When Co2ScSi2 (I4/mmm) is calculated with PET-OMAD-S (machine-learned potential), the G_VRH is 94.52 GPa, the Young's modulus (Voigt–Reuss–Hill average) is 237.4 GPa, the C11 is 261.8 GPa, the C12 is 111.8 GPa, the C13 is 107.2 GPa and the C33 is 284.4 GPa.
We ran r2SCAN on C15 LaRh2 (Fd-3m) (on the lattice of LaPt2) and found that its G_VRH is 35.59 GPa, its Young's modulus (Voigt–Reuss–Hill average) is 96.04 GPa, its C11 is 137.4 GPa, its C12 is 90.55 GPa, its C44 is 47.07 GPa and its polycrystalline Poisson's ratio ν (Hill average) is 0.349.